Simulation summary

Crystal & Case & Method & Remark & Result \\
\hline
Hf in place of one Si atom 5.1 Å below the Si-terminated C49-TiSi2(021) surface & axes a < c < b & rev-vdW-DF2 & the real surface would probably be partly covered by its own adatoms & z(Hf) − z(top atoms of clean surface) -4.97 Å; distance of Hf from the ideal lattice position 0.12 Å; Hf–Si nearest-neighbour distance 2.64 Å; Hf–Ti nearest-neighbour distance 2.75 Å; Bader effective charge of Hf 0.99 e; greatest distance moved by a host atom 0.21 Å \\
substitutional Hf on the Ta site 0.6 Å below the N-terminated ε-TaN(101̄1) surface & - & rev-vdW-DF2 & - & z(Hf) − z(top atoms of clean surface) -0.44 Å; distance of Hf from the ideal lattice position 0.13 Å; Hf–N nearest-neighbour distance 2.05 Å; Hf–Ta nearest-neighbour distance 2.92 Å; Bader effective charge of Hf 1.72 e; greatest distance moved by a host atom 0.06 Å \\
single Hf-for-Si substitution 5.4 Å under the terminating Sc plane of ScSi(010) & cell axes ordered c < a < b & rev-vdW-DF2 & run without spin, though it may be magnetic & z(Hf) − z(top atoms of clean surface) -5.15 Å; distance of Hf from the ideal lattice position 0.23 Å; Hf–Si nearest-neighbour distance 2.62 Å; Hf–Sc nearest-neighbour distance 2.83 Å; Bader effective charge of Hf -0.33 e; greatest distance moved by a host atom 0.30 Å \\
Hf substituting for one Si atom in the outermost atomic layer of Si-terminated ZrSi₂(021) & cell axes ordered c < a < b & rev-vdW-DF2 & - & z(Hf) − z(top atoms of clean surface) 0.41 Å; distance of Hf from the ideal lattice position 0.48 Å; Hf–Si nearest-neighbour distance 2.62 Å; Hf–Zr nearest-neighbour distance 3.00 Å; Bader effective charge of Hf 0.34 e; greatest distance moved by a host atom 0.17 Å \\